non-crystalline Ga-Zn oxide of metal composition Ga:Zn = 1:2, O atom (bonded to 1 Ga and 2 Zn at 1.83 to 2.06 Å), defect-free, quenched sample 5 by r²SCAN (remark: such values missed their lab check; a learned potential made the glass) → ¹⁷O quadrupolar coupling constant C_Q 4.09 MHz, quadrupolar asymmetry 0.40
4H-carborundum, pair made of interstitial C and interstitial O, net spin 0 μB at charge 0 and 1 μB at charge -1, in a metastable form at charge 0 by HSE → (-/0) charge transition level above the VBM 1.89 eV, (-/0) charge transition level below the CBM 1.25 eV
non-crystalline In–Ga–Zn oxide with [In]:[Ga]:[Zn] = 3:1:1, Zn atom (bonded to 4 O at 1.97 to 2.05 Å), defect-free, quenched sample 5 by r²SCAN (remark: such values missed their lab check; a learned potential made the glass) → ⁶⁷Zn quadrupolar coupling constant C_Q 15.2 MHz, quadrupolar asymmetry 0.20
reaction Ti(N(CH3)2)3(Cp)* + H* → Ti(N(CH3)2)3* + CpH* on N/Ti-terminated TiN(100) by r²SCAN+rVV10//rev-vdW-DF2 (remark: the same calculation in rev-vdW-DF2 missed its lab check; the path may rise further; a lower path, on which other bonds change too, may exist; only an estimate, as no saddle converged) → activation energy E<sub>a</sub> (reference: reactants adsorbed separately) 2.69 eV
Co(PF3)3 adsorbed on Co(0001) by rev-vdW-DF2 (remark: a bond is so stretched that an adsorbate may be little more than its pieces; a ligand is bound by another atom than usual; some starts fell apart, so it may be short-lived) → net adsorbate charge (Bader partitioning of the electron density) -0.16 e, work-function difference between the surface with and without the adsorbate, one adsorbate per 1.33 nm² 0.08 eV, highest adsorbate normal-mode frequency (harmonic approximation) 813 cm⁻¹
interstitial H near the interface of Al2O3 on cation-terminated In0.5Ga0.5As(001), 7.3 Å into the In0.5Ga0.5As from interface 1, the upper cation-terminated (001) face of In0.5Ga0.5As against Al2O3, bonded to 1 As at charge +1, bonded to 1 Ga at charge -1 by TASK (remark: one site in one model; one charge is only metastable; the same calculation in HSE06 missed its lab check) → defect transition level (+1/0) above E<sub>V</sub> of In<sub>0.5</sub>Ga<sub>0.5</sub>As 1.02 eV
reaction Y(OAc)₃(g) → Y(OAc)₂(g) + OAc(g) by B2GP-PLYP-D3(BJ)//ωB97X-D3(BJ) (remark: not checked against measurements) → bond dissociation energy D_0 6.19 eV
amorphous Ga-Zn oxide (Ga:Zn = 1:1), O atom (bonded to 1 Ga and 3 Zn; 3.35 Å from the defect) at interstitial H (charge -1; as a hydroxyl; nearest metals Zn at 2.3 Å, Zn at 2.5 Å, Zn at 2.6 Å, Zn at 2.6 Å and Ga at 2.8 Å) by r²SCAN (remark: such values missed their lab check; a learned potential made the glass; metals trap two of the electrons) → ¹⁷O quadrupolar coupling constant C_Q 4.75 MHz, quadrupolar asymmetry 0.72
Ta/Pt(111) (single adatom, B step, triangular microfacet) by GGA-PBEsol (remark: the same calculation in r2SCAN+rVV10 missed its lab check on metal adatoms; the adatom is metastable, as it's lower once it enters or rearranges the surface) → adsorption energy at the step foot, relative to the free atom (negative = bound) -10.042 eV
aqueous cleavage of the Si-O bond of SiF-O at a corner of the cube Si8O12, whose other corners bear H (a cluster model of SiO2) by HF with H3O⁺, 3 further explicit waters, etchant at 1 mol/L, its parts already together, associative path by ωB97M-V/C-PCM//B3LYP-D4 (remark: this method missed its lab check; the change with temperature is unreliable) → lg(k/s⁻¹) per bond from Eyring theory at 80 °C and c(preassociated etchant) = 1 mol/L -2.0
cubic Y2O3 [Ia-3], Ca on Y's site, on the Y site with 6 O neighbours at a mean 2.28 Å, net spin 2 μB at charge +1 and 1 μB at charge 0 by HSE06 + one-dimensional multiphonon theory (remark: the same atoms are lower as another defect; the carrier changes its orbital on the way; the host also self-traps holes; from an extrapolated curve; such values missed their lab check badly, and real capture can be far faster) → direct multiphonon hole capture cross-section at room temperature, charge state 0 1.4e-16 cm², direct multiphonon hole capture cross-section at 150 K, charge state 0 4.8e-17 cm², direct multiphonon hole capture cross-section at 450 K, charge state 0 2.6e-16 cm², nonradiative hole capture coefficient at room temperature, direct multiphonon emission, for a centre initially in charge state 0 9.8e-10 cm³/s, local Arrhenius activation energy of the cross-section for capturing a hole at charge 0, near 300 K 0.04 eV
BiSbTe<sub>3</sub> [No. 10], Al-for-Bi substitution, an ordered alloy by DD-RSH-CAM (remark: a further charge may be stable; this method missed its lab check) → stable dopant charge state q (the only one) 0.00 e
Y<sub>2</sub>Si<sub>2</sub>O<sub>7</sub> glass, one Ar atom, at one cell's bottleneck, in a ring of 4 Y, 2 Si and 6 O atoms, centred 1.83 Å from the nearest atom of the undisturbed glass, closest contact Ar to O 2.56 Å by rev-vdW-DF2 on r²SCAN+rVV10 geometries (remark: not checked against measurements; a learned potential made the glass; bonds of the glass change; one of the path's saddles is unconfirmed, so the barrier may be too low) → activation energy for permeation, from the gas phase to the top of the easiest path through the glass 3.70 eV, bottleneck energy of the easiest diffusion path through the glass, relative to the most stable site 3.00 eV
non-crystalline In–Ga–Zn oxide with [In]:[Ga]:[Zn] = 3:2:1, O atom (bonded to 4 In; 2.68 Å from the defect) at an O vacancy with one H 2.8 Å away (charge -1; as H on metal; the missing O was bonded to 4 In; the metals nearest to the vacant site are In at 1.7 Å, In at 2.0 Å, In at 2.2 Å, In at 2.4 Å and Ga at 3.4 Å) by LAK on r²SCAN geometries (remark: such values missed their lab check; a learned potential made the glass; it may ionize in a larger cell; metals trap two of the electrons, and in HSE06 such forms are almost never as stable as charge +1) → ¹⁷O quadrupolar coupling constant C_Q 2.55 MHz
gaseous Mo(CO)5(thf), name: pentacarbonyl(tetrahydrofuran)molybdenum by binary-encounter-Bethe (BEB) theory on Hartree-Fock orbitals with an ωB97M-V threshold (remark: not checked against measurements) → total electron impact ionisation cross-section at 8 eV 0.163 Å², total electron impact ionisation cross-section at 10 eV 1.24 Å², total electron impact ionisation cross-section at 12 eV 2.31 Å², total electron impact ionisation cross-section at 15 eV 3.86 Å², total electron impact ionisation cross-section at 20 eV 8.33 Å², total electron impact ionisation cross-section at 30 eV 17.3 Å²
amorphous In-Zn oxide (In:Zn = 2:1), O atom (bonded to 3 In and 1 Zn at 2.10 to 2.23 Å), defect-free, quenched sample 3 by HSE06 on r²SCAN geometries (remark: such values missed their lab check; a learned potential made the glass) → ¹⁷O quadrupolar coupling constant C_Q -2.36 MHz
non-crystalline In–Ga–Zn oxide with [In]:[Ga]:[Zn] = 1:2:1, Ga atom (bonded to 5 O; 3.79 Å from the defect) at interstitial H (charge -1; as H on metal; nearest metals Zn at 1.6 Å, Zn at 1.8 Å, Zn at 2.9 Å, In at 3.3 Å and Ga at 3.5 Å) by r²SCAN (remark: not checked against measurements; a learned potential made the glass; usually not the lowest form at this charge; includes a lasting rearrangement of the glass; without the cell's charged background, about 0.2 eV higher per unit of positive charge; with the core hole its sign may differ) → initial-state ΔBE(Ga 1s) vs. the Ga mean in the defect-free film 0.40 eV, ΔE<sub>B</sub>(Ga 1s, initial state) with respect to the same site in the defect-free cell -0.01 eV
monoclinic hafnium(IV) oxide [No. 14], pair made of a S-for-O substitution and an Y-for-Hf substitution, charge 0, spin 1/2, on the O site with 3 Hf at a mean 2.08 Å, about C1 symmetry, nucleus: S with 2 O at 2.35 to 2.56 Å, 3 Hf at 2.44 to 2.76 Å and 1 Y at 2.90 Å, part of the defect and with the most spin by PBEsol on HSE06 geometries (remark: this charge is never the stable one; the isotropic part lacks core polarization) → ³³S hfcc a<sub>iso</sub> 27.8 MHz, ³³S axial hyperfine coupling constant b (where A∥ = a + 2b) 53.6 MHz
sapphire (aluminum(III) oxide), Ir-for-Al substitution, charge +1, spin 1/2, about C3 symmetry, nucleus: Al with 6 O at 1.83 to 2.01 Å, 2.85 Å from the atom with the most spin, mean of 3 alike by HSE (remark: the isotropic part lacks core polarization) → principal ²⁷Al hyperfine coupling of smallest magnitude 4.78 MHz, aluminum-27 A-tensor principal value ranked second by magnitude 4.90 MHz, largest-magnitude principal value of the ²⁷Al hyperfine tensor 7.54 MHz
germanium (100)-(2×1) surface, dimer dangling bonds each saturated by one H, reaction Ge-H* + TiCl4 → Ge-Cl* + TiHCl3 (ligand's swap with surface hydrogen), 1.28 nm² cell by r²SCAN+rVV10 (remark: not checked against measurements) → reactant adsorption energy (negative if bound) -0.43 eV, reaction energy after desorption of the gaseous product, relative to the separated reactants 1.17 eV, reaction energy ΔE, separated reactants → adsorbed products (before desorption) 0.61 eV, energy of desorption of the gaseous product 0.55 eV
Si-doped monoclinic Hf<sub>0.75</sub>Zr<sub>0.25</sub>O<sub>2</sub> (P21/c) with 6.25% of cation sites substituted, stress-free, one quasi-random Hf23Zr7Si2O64 cell by r²SCAN+rVV10 (remark: not checked against measurements) → direction-averaged optical permittivity 4.55
Si2CN4 [Aea2], Ga on C's site by DD-RSH-CAM (remark: this method missed its lab check on levels) → ZPL of the conduction-band-to-defect transition (initial charge state 0) 4.73 eV, reorganisation energy λ for electron capture by a centre of charge 0 0.93 eV, mean phonon energy ħω for electron capture at q = 0 88 meV, Huang–Rhys factor S (lower bound, electron capture, q = 0) 10.5, classical NMP barrier (e⁻ capture, initial charge state 0) 3.90 eV, photoluminescence peak energy for radiative recombination of a conduction-band electron with the defect in charge state 0 3.80 eV
the first intermediate in the aqueous cleavage of the Si-O bond of Si(OH)3-OSiH3 (a cluster model of SiO2) by H3PO4, 2 further explicit waters, etchant at 1 mol/L, associative path; at this point: adduct by ωB97M-V/SMD//B3LYP-D4 → Wiberg bond index (WBI) for the Si-O bond to the departing group 0.60, IAO atomic charge at the Si centre 1.88 e, intrinsic atomic orbital (IAO) charge of the departing oxygen -1.04 e
ZrSiO<sub>4</sub> (zirconium(IV) silicate) [No. 141], pair made of an O vacancy defect and interstitial H, charge 0, spin 1/2, about Cs symmetry, nucleus: Zr with 7 O at 2.09 to 2.30 Å and 1 H at 2.36 Å, 3.76 Å from the atom with the most spin by HSE (remark: hardly checked against measurements for such a metal; this charge is never the stable one; much of the isotropic part may be the PAW potential's error; the isotropic part is numerically unsure by about 3 MHz; the orbital term is left out, and may be large; the isotropic part lacks core polarization) → isotropic hyperfine parameter a for zirconium-91 13.3 MHz